Simulation summary

The reaction Si-CH3 + H2O → Si-OH + CH4 of one molecule with one Si-CH3 bond in a-SiC:H with 42 at.% H (modeled as Si40C44H60) (at one 1.85 Å bond picked for a low transition state, with the attacked Si bonded to 4 C, and the leaving C to 3 H and 1 Si at angles of 105°, 111° and 116° to the bond, with the molecule beside it, before it reacts) was studied in r2SCAN+rVV10 (remark: the glass is a bond-switching model), where its internuclear distance r between the attacked silicon and the leaving carbon equals 1.85 Å, its distance of the molecule's oxygen atom from the attacked silicon atom equals 3.37 Å, its separation between the incoming molecule's O and the transferred H equals 0.97 Å and its distance between the leaving-group carbon and the transferring hydrogen equals 4.07 Å.